Calculated properties

r2SCAN gives Ba3Mo2O9 [R-3m] a net moment of 0.00 μB/atom. r2SCAN predicts that ordered Ta0.5Nb0.5 [Cmmm] has a bulk modulus of 189 GPa. HSE06 + spin-orbit coupling predicts that Si0.125Ge0.875/Ge on Si0.25Ge0.75(001) has an electron barrier from the first layer into the second of -0.0245 eV, a hole barrier from the first layer into the second of -0.128 eV, a theoretical first layer's gap of 0.856 eV and a theoretical second layer's gap of 0.704 eV. r2SCAN+rVV10 with HSE06 band edges gives monolayer ZrSe3 on Y(0001) (remark: the sheet didn't stay whole; this method failed a lab check: a barrier's change between two contacts, against spectra) an electron barrier of 0.255 eV and a hole barrier of 0.969 eV. r2SCAN+rVV10 with HSE06 band edges predicts that an indium arsenide (100)/CaGa2As2(11-20) junction has a valence offset (film less substrate) of -1.11 eV and a conduction offset (film less substrate) of -1.22 eV. r2SCAN+rVV10 gives Fd-3m LaNi2(111) on F-43m InSb(111)A a shortest distance across of 2.46 Å and an interface dipole of -1.24 eV. r2SCAN+rVV10 predicts that 4H silicon carbide (11-20) on top of thallium tetrafluoroaluminate (001) has a work of separation of 0.395 J/m², a shortest distance across of 2.78 Å and an interface dipole of 0.828 eV. r2SCAN+rVV10 predicts that the antimony(0001)/baddeleyite-structured hafnium oxide (−111) interface (remark: this method failed a lab check: a work of adhesion's change between two substrates) has a work of separation of 0.440 J/m², a work of adhesion (at most twice the metal's surface energy) of 0.438 J/m² and a contact angle of 62.8 degrees. r2SCAN+rVV10 with HSE06 band edges gives F-43m YPtSb(100) on P42/mnm MgTa2O6(100) a valence offset (film less substrate) of 4.22 eV and a conduction offset (film less substrate) of 0.422 eV. r2SCAN+rVV10 predicts that SrCaSi(100) on top of SiC2N4(100), lattice match 2 has a shortest distance across of 2.24 Å and an interface dipole of -1.55 eV. r2SCAN+rVV10 with HSE06 band edges gives a calcium telluride (100)/tungsten disulfide (0001) junction a valence offset (film less substrate) of 0.708 eV and a conduction offset (film less substrate) of 1.23 eV. r2SCAN+rVV10 predicts that Pmmn Cu3Sn(021) on P63mc CdSe(10-10) (remark: this method failed a lab check: work of separation) has a work of separation of 0.838 J/m². r2SCAN+rVV10 predicts that NaI(H2O)2 in bilayer form has a work of separation of 0.349 J/m², a shear stiffness of 16.9 GPa/nm and a gap between the layers' outermost nuclei of 2.01 Å. r2SCAN+rVV10 predicts that strontium pyrotantalate (010) on top of calcium selenide (100) has a work of separation of 0.570 J/m², a shortest distance across of 2.42 Å and an interface dipole of -0.128 eV. r2SCAN+rVV10 with HSE06 band edges predicts that single-layer bismuth oxychloride/palladium(111) (remark: this method failed a lab check: a barrier's change between two contacts, against spectra) has a hole barrier of 3.46 eV. r2SCAN+rVV10 gives platinum(111) on top of aluminum niobate (20-1), lattice match 3 (remark: this method failed a lab check: work of separation) a work of separation of 0.817 J/m².